Calculated properties

At the DD-r2SCANH with spin-orbit coupling level, ZnMg4O5 in C2/m shows a theoretical bandgap energy of 7.20 eV.

At the r2SCAN+rVV10 level, scheelite VErO4 (remark: 4f levels left out) shows a theoretical bandgap energy of 3.04 eV.